Computed values

LAK on r2SCAN geometries predicts that an O atom (bonded to 2 Ga and 1 Zn at 1.84 to 1.93 Å) in amorphous InGaZnO4 (defect-free, quenched sample 4) (remark: such values missed their lab check; a learned potential made the glass) has a ¹⁷O quadrupolar coupling constant C_Q of 3.37 MHz.